DFT results

An O atom (bonded to 3 In at 2.06 to 2.13 Å) in amorphous InGaZnO4 quenched at 3 K/ps (no defects, quench #4) was studied in LAK on r2SCAN geometries (remark: such values missed their lab check; a learned potential made the glass), where its quadrupole coupling C_Q of ¹⁷O equals 3.63 MHz.